Cd<sub>2</sub>STe<sub>2</sub>Zn (Imm2) by LDA → longest distance from Cd to its first shell of neighbours 2.735 Å
cadmium zinc telluride (Cd<sub>4</sub>ZnTe<sub>5</sub>) (Imm2), (001) in-plane biaxial strain of -4.5% by PBE → longest distance from Cd to its first shell of neighbours 2.850 Å, strain normal to the (001) plane 5.445 %
CdCu<sub>4</sub>MgSe<sub>8</sub>Si<sub>2</sub> (Pm), (001) in-plane biaxial strain of -1% by PBEsol → longest distance from Cd to its first shell of neighbours 2.649 Å, strain normal to the (001) plane 1.020 %
cadmium cobalt oxide (CdCo<sub>2</sub>O<sub>3</sub>) (C2/m), (001) in-plane biaxial strain of -1% by PBE → longest distance from Cd to its first shell of neighbours 2.386 Å, strain normal to the (001) plane 1.255 %